Simulation summary

| compound | case | functional | remark | ground-state QTAIM charge of C [e] | Bader charge on C in the core-hole state, including the charge of the hole [e] | Bader electrons gained by the adsorbate upon core-hole creation (overestimates the charge transfer) |
|---|---|---|---|---|---|---|
| aminated monoclinic HfO2(001) slab with 3.8 NH2 and 3.8 OH per nm², both in bridge sites | C atom (bonded to 3 H and C; one of 2 alike) of intact adsorbed iPrOH, coverage 0.95 per nm² | r2SCAN on r2SCAN+rVV10 geometries | the surface is metastable, as it has a lower form | 0.00 | -1.13 | 0.09 |